Simulation summary

Formula & Space group & Case & Functional & Remark & Result \\
\hline
IrB & #187 & (30-31) surface plane & r2SCAN & - & surface energy 2.10 J/m2 \\
Ta43Se7S10 & #12 & - & r²SCAN+rVV10 & - & density 13.60 g/cm³; energy above competing phases 38 meV/atom; cohesive energy 7.33 eV/atom; states at Fermi level 0.49 per eV per atom \\
Cu3Ga4Se8 & #81 & - & r²SCAN+rVV10 & - & shear modulus 25 GPa; Young's modulus 66 GPa \\
ScIrTe & #216 & - & r2SCAN & - & volume 20.9 Å³/atom \\
Na7Mg8CdOF23 & Pm & - & r2SCAN & - & calculated band gap with spin-orbit coupling 3.64 eV \\
Tl12SiO4(TeO3)4 & #217 & - & r2SCAN & - & energy of formation -1.01 eV/atom \\
InZr6Sn16RuO48 & #162 & - & r2SCAN & the magnetic order is undecided & net moment 0.04 μB/atom \\
Sr3Ru2O7 & #68 & - & r2SCAN & the magnetic order is undecided & net moment 0.33 μB/atom \\